Computed values

ordered Ga0.25Al0.75P [P-43m, no. 215], Pt incorporated on the Al sublattice, atomically ordered alloy | DD-RSH-CAM (remark: spin-orbit coupling matters here, and is left out; less sure for a partly filled d or f shell; a charge may not be stable) | ε(+1/+2) − Ev 0.10 eV | Ec − ε(+1/+2) 2.36 eV